DFT results

RPBE//r²SCAN+rVV10 run on (2×1)-reconstructed Si(100) carrying one Br on every dimer atom, etch step (*Si)2SiBr2 + HBr(g) → (*Si)SiBr3 + *SiH (HBr breaking the Si-Si back bond; once the site has reacted with 1 Br2), 1.18 nm² slab cell (remark: r2SCAN+rVV10 missed its lab check on barriers; a higher saddle may lie on the way; a lower path may exist; includes the strain of a crowded layer; one ligand starts as a bridge to another atom; other bonds change too; the saddle covers only a later part of the step) finished: energy barrier from the adsorbed state = 3.12 eV, TS energy relative to separated reactants = 3.20 eV, overall activation barrier (maximum energy increase from any state to a subsequent one) = 3.20 eV